Q: What does HSE06+D3(BJ) give for 1T-tin diselenide [P-3m1] (at 2 GPa)?
A: The calculated band gap is 1.07 eV.
Experiment gives SnSe2 (P-3m1) a band gap of 1.0 eV (n-type).